Relaxed structures from a DFT study of interstitial Mg in BiSbTe3 (P2/m)

They can include metastable forms and reference structures, such as a clean host or a free molecule. Learned potentials proposed many of the starting structures, and made any amorphous part.

A periodic cell (Bi10MgSb10Te30, charge +1, net moment 1 μB), relaxed in DD-RSH-CAM:
51
Lattice="-7.5259 8.6777 0.0044 5.0161 4.3389 10.3884 2.5098 8.6777 -10.3928" pbc="T T T"
Sb 1.25 10.875 -8.361
Bi -2.497 13.072 -8.329
Te 0.084 8.665 -6.711
Te 0.111 13.012 -6.705
Te 3.702 10.849 -6.631
Te -3.805 15.206 -6.629
Te -1.154 6.503 -3.781
Te -1.171 10.822 -3.78
Te -1.207 15.159 -3.767
Te 2.462 8.685 -3.699
Te -5.091 13.016 -3.7
Te 2.419 13.048 -3.677
Bi -2.481 12.956 -2.082
Sb 1.299 6.478 -2.048
Bi -2.408 8.643 -2.032
Sb 1.283 10.821 -2.024
Sb -6.338 10.851 -1.997
Bi 4.994 13.07 -1.999
Sb 1.183 15.13 -1.983
Bi -2.492 17.279 -1.998
Te -0.007 0.022 0.004
Te 0.017 4.337 -0.007
Te -3.738 6.528 0.009
Te 0.043 8.65 -0.022
Te -3.751 10.824 -0.026
Te 3.782 10.844 -0.012
Te 0.02 13.015 -0.039
Te -3.726 15.15 -0.008
Te 3.765 15.218 -0.011
Te 0.018 17.352 0.02
Sb -1.216 10.828 1.739
Bi 2.479 4.285 1.997
Sb -1.149 6.5 1.989
Bi 2.571 8.618 1.97
Bi -5.081 8.711 2.016
Sb 6.281 10.868 2.007
Bi 2.532 13.088 1.975
Sb -1.143 15.237 1.971
Te -2.433 8.663 3.604
Te -2.403 12.971 3.577
Te 1.25 6.488 3.726
Te 5.142 8.641 3.657
Te 1.248 10.847 3.658
Te 1.247 15.209 3.75
Mg -1.233 10.846 5.194
Te 3.804 6.526 6.643
Te -3.726 10.841 6.71
Te -0.068 8.718 6.798
Te -0.038 13.033 6.769
Bi 2.574 8.728 8.37
Sb -1.254 10.862 8.641

A periodic cell (Bi10MgSb10Te30, charge +1, net moment 1 μB), relaxed in DD-RSH-CAM:
51
Lattice="-7.5259 8.6777 0.0044 5.0161 4.3389 10.3884 2.5098 8.6777 -10.3928" pbc="T T T"
Te 2.501 8.652 -10.326
Sb 1.279 10.863 -8.289
Bi -2.504 13.017 -8.296
Te 0.098 8.653 -6.621
Te 0.081 12.989 -6.62
Te -3.773 15.199 -6.588
Te 3.733 10.858 -6.541
Te -4.834 13.583 -3.784
Te -1.228 10.835 -3.686
Te -1.145 15.196 -3.676
Te -1.223 19.507 -3.667
Te -1.157 6.485 -3.641
Te 2.4 8.727 -3.564
Te 2.398 12.999 -3.582
Bi -2.487 8.642 -1.982
Bi -2.449 13.035 -1.969
Bi -2.486 17.324 -1.959
Sb 1.26 6.576 -1.85
Sb 1.22 10.845 -1.9
Bi 4.987 12.955 -1.927
Sb 1.247 15.168 -1.893
Mg -6.258 10.846 -1.108
Te -0.017 4.353 0.073
Te -3.807 6.499 0.081
Te 3.771 6.494 0.086
Te -0.027 8.668 0.091
Te -3.708 10.845 0.061
Te 3.749 10.815 0.088
Te -0.007 13.018 0.136
Te 3.789 15.181 0.095
Te -0.019 17.308 0.092
Bi 2.49 4.35 2.106
Sb -1.284 6.567 2.145
Bi 2.478 8.644 2.08
Bi -5.019 8.732 2.132
Sb 6.259 10.833 2.144
Bi 2.539 13.03 2.091
Sb -1.22 15.181 2.072
Sb -1.169 10.88 2.16
Te 1.157 6.487 3.817
Te -2.443 8.666 3.803
Te 5.076 8.661 3.754
Te 1.277 10.832 3.831
Te -2.44 12.98 3.775
Te 1.229 15.165 3.814
Sb -1.231 15.266 6.425
Te 3.386 6.487 6.557
Te 0.036 12.602 6.588
Te -0.106 8.66 6.814
Bi 2.487 8.703 8.476
Sb -1.291 10.777 8.509
